First-principles data

LDA predicts that Zn$_2$SeTe (P3m1, #156) has a bulk elastic modulus of 62 GPa.

PBEsol gives AlIn$_2$GaAs$_2$Bi$_2$ (Pmm2, #25) a bulk elastic modulus of 48 GPa.

LAK predicts that face-centered cubic palladium has a bulk elastic modulus of 130 GPa. Experimentally, it has a bulk modulus of 180.8 GPa (298 K, isothermal).

PBE predicts that L12 Pt$_3$Ag has a bulk elastic modulus of 196 GPa.